Crystal; Symmetry; Method; Remark; Result
K2 N3 Re1; Cmcm; r2SCAN shifted to the HSE06 gap; -; "calculated absorption edge offset above Eg 0.25 eV; direct optical absorption onset E_onset at 10 μm⁻¹ 1.93 eV; ideal PCE at 0.5 μm absorber thickness (direct transitions only) 23.3 %"
Ba1 F1 Sb1 Se2; P-1; r2SCAN+rVV10 shifted to the HSE06 gap; -; "calculated absorption edge offset above Eg 0.28 eV; direct optical absorption onset E_onset at 10 μm⁻¹ 2.44 eV; direct-transition absorption coefficient α(589 nm) 0.00 per μm; ideal PCE at 0.5 μm absorber thickness (direct transitions only) 16.5 %"
Br1 Po1 Sc1; Pmmn; r2SCAN shifted to the HSE06 gap+SOC; -; "calculated absorption edge offset above Eg 0.54 eV; direct optical absorption onset E_onset at 10 μm⁻¹ 1.81 eV; direct-transition absorption coefficient α(589 nm) 30 per μm; ideal PCE at 0.5 μm absorber thickness (direct transitions only) 9.9 %"
CsPdHBr6; P-1; r2SCAN+rVV10 shifted to the HSE06 gap; -; "calculated absorption edge offset above Eg 0.18 eV; direct optical absorption onset E_onset at 10 μm⁻¹ 1.54 eV; direct-transition absorption coefficient α(589 nm) 37 per μm; ideal PCE at 0.5 μm absorber thickness (direct transitions only) 27.1 %"
Cs1 F6 Mo1 V1; Imma; r2SCAN+U shifted to the HSE06 gap; -; "calculated absorption edge offset above Eg 0.78 eV; direct optical absorption onset E_onset at 10 μm⁻¹ 3.88 eV; direct-transition absorption coefficient α(589 nm) 0.00 per μm; ideal PCE at 0.5 μm absorber thickness (direct transitions only) 4.7 %"
Ba2PuO5; C2/c; r2SCAN shifted to the HSE06 gap; -; "calculated absorption edge offset above Eg 0.30 eV; direct optical absorption onset E_onset at 10 μm⁻¹ 4.09 eV; direct-transition absorption coefficient α(589 nm) 0.00 per μm; ideal PCE at 0.5 μm absorber thickness (direct transitions only) 4.6 %"
BaGaSb3; Cc; r2SCAN+rVV10 shifted to the HSE06 gap; -; "calculated absorption edge offset above Eg 0.13 eV; direct optical absorption onset E_onset at 10 μm⁻¹ 1.50 eV; direct-transition absorption coefficient α(589 nm) 47 per μm; ideal PCE at 0.5 μm absorber thickness (direct transitions only) 29.4 %"
Np3 Rb3 Se8 U1; R-3m; r2SCAN+rVV10 shifted to the HSE06 gap; -; "calculated absorption edge offset above Eg 0.11 eV; direct optical absorption onset E_onset at 10 μm⁻¹ 2.16 eV; direct-transition absorption coefficient α(589 nm) 6.7 per μm; ideal PCE at 0.5 μm absorber thickness (direct transitions only) 23.5 %"
delta-holmium sesquisulfide; -; r2SCAN shifted to the HSE06 gap; 4f levels left out; "calculated absorption edge offset above Eg 0.76 eV; direct optical absorption onset E_onset at 10 μm⁻¹ 3.62 eV; direct-transition absorption coefficient α(589 nm) 0.00 per μm; ideal PCE at 0.5 μm absorber thickness (direct transitions only) 4.4 %"
Nb1 Rb3 Se1 Te3; R3m; r2SCAN+rVV10 shifted to the HSE06 gap; -; "calculated absorption edge offset above Eg 0.03 eV; direct optical absorption onset E_onset at 10 μm⁻¹ 2.28 eV; direct-transition absorption coefficient α(589 nm) 3.7 per μm; ideal PCE at 0.5 μm absorber thickness (direct transitions only) 24.7 %"
LaTeI; Pmmn; r2SCAN+rVV10 shifted to the HSE06 gap; -; "calculated absorption edge offset above Eg 0.30 eV; direct optical absorption onset E_onset at 10 μm⁻¹ 3.02 eV; direct-transition absorption coefficient α(589 nm) 0.00 per μm; ideal PCE at 0.5 μm absorber thickness (direct transitions only) 5.8 %"
Ba1 Cu1 F7 Ni1; C2; r2SCAN+U shifted to the HSE06 gap; -; "calculated absorption edge offset above Eg 0.02 eV; direct optical absorption onset E_onset at 10 μm⁻¹ 2.05 eV; direct-transition absorption coefficient α(589 nm) 11 per μm; ideal PCE at 0.5 μm absorber thickness (direct transitions only) 22.8 %"